Formula	Symmetry	Case	Method	Remark	Result
ordered ZnS₀.₂₅Te₀.₇₅	I-42m, no. 121	-	PET-MAD-S 1.6 (machine-learned potential)	without LO-TO splitting	highest zone-center phonon 276 cm-1
intermetallic WPt₆Ni	P4/mmm, no. 123	neutral W vacancy (V_{W}), 32-atom supercell	r2SCAN	-	mean outward shift of the defect site's first shell of neighbours 0.001 Å; largest shift of a host atom 0.045 Å
NbTe2	Cm	-	vdW-DF3-opt2	-	density of states within about 0.4 eV of the Fermi level 0.788 states/eV per atom
UO₂F₂	R-3m, no. 166	two-dimensional crystal, 3 monolayers	SOGGA	-	calculated band gap 2.32 eV
stannite-type Cu₂CoGeS₄	-	Cd atom occupying a Cu lattice site (Cd_{Cu}), on 1 of 8 sublattice sites	r2SCAN+rVV10	not the ground state	calculated widest gap near the Fermi level 0.219 eV; calculated gap between filled and empty levels 0.000 eV
Rh₂Ag₂Cu₁₀TaAl	Fmm2, no. 42	-	PBEsol	-	formation energy 0.08 eV/atom
vanadium gallium oxide VGaO₂	-	(11-20)-oriented film, film thickness ~8 Å, plane indexed on the ordered lattice	HISS	doubtful: this k-mesh is coarse for a metal	work function 3.79 eV
LaIrGeN	P4/nmm, no. 129	-	PBEsol	without LO-TO splitting	highest zone-center phonon 665 cm-1
tungsten nitride W₂N₃	Cm, no. 8	neutral N vacancy (V_{N}) (site 2 of 4), 30-atom supercell	r2SCAN	-	mean outward shift of the defect site's first shell of neighbours 0.036 Å; largest shift of a host atom 0.100 Å
LiH2N	-	Ni substituting for Li in a sheet, 12.5% Ni	LDA	-	electron affinity 2.73 eV
magnesium cadmium mercury selenide MgCdHg₂Se₄	P3m1, no. 156	neutral Li interstitial defect (Liᵢ), 32-atom supercell	r2SCAN	-	largest shift of a host atom 0.171 Å
PoSe3	Im-3m	(001) surface, 17.6 Å film	HSE12s	doubtful: it includes the strain energy of another functional's geometry	surface energy 0.14 J/m2
ordered Sn₀.₁₈₇₅Ge₀.₆₈₇₅Si₀.₁₂₅	P3m1, no. 156	neutral Sn vacancy (V_{Sn}) (site 2 of 3), 48-atom cell, μi = μi(pure element)	PBEsol	doubtful	formation energy 1.64 eV
manganese nickel germanide MnNiGe	Pnma, no. 62	(0 0 1) surface, film thickness 3.5 Å	PBEsol	-	mean distance to the nearest neighbour 2.401 Å; distance between the film's outermost nuclei 2.396 Å; shortest distance between two atoms 2.321 Å
Ca3Ag3PSb2	P-62m	-	BEEF-vdW	-	formation energy -0.67 eV/atom
cubic perovskite SrSiO₃	-	In atom occupying a Sr lattice site (In_{Sr}), on 1 of 8 sublattice sites	HSE06	-	calculated widest gap near the Fermi level 2.576 eV; calculated gap between filled and empty levels 1.351 eV; net spin moment of the cell 1 μB; largest spin moment on one atom 0.478 μB
lanthanum iridium rhodium arsenide LaIrRhAs₂	P4/nmm, no. 129	(1 0 0) surface, film thickness 4.3 Å	HSE06	doubtful	work function 3.76 eV
YNi2Sb2	P4/nmm	(100) surface, 6.5 Å film	r2SCAN	doubtful	density of states within about 0.2 eV of the Fermi level 0.522 states/eV per atom
intermetallic Ag₂IrCu₂₁	P2/m, no. 10	-	PET-MAD-S 1.6 (machine-learned potential)	-	volume 12.1 Å³/atom
bismuth nickel fluoride BiNiF₆	R-3, no. 148	Mn atom occupying a Ni lattice site (Mn_{Ni}), on 1 of 4 sublattice sites	MS0	doubtful	net spin moment of the cell 7 μB
Ti₂GeN(11-20) surface	R-3m, no. 166	film thickness 6.0 Å	LDA	doubtful: it includes the strain energy of another functional's geometry	surface energy 2.25 J/m2
Y₂ScNiCu₂Al₃	Amm2, no. 38	neutral Al self-interstitial (Alᵢ), 36-atom cell, μi = μi(pure element)	SevenNet-0 (machine-learned potential)	-	formation energy 0.99 eV
zirconium titanium chromium nitride Zr₂Ti₂CrN₅	R3m, no. 160	neutral Ti-on-Zr antisite defect (Ti_{Zr}) (site 2 of 2), 40-atom cell, μi = μi(pure element)	r2SCAN+rVV10	doubtful: it includes the strain energy of another functional's geometry	formation energy 0.00 eV
YScInAl	F-43m	(110) surface, 12.5 Å film	PBEsol	-	density of states within about 0.2 eV of the Fermi level 0.693 states/eV per atom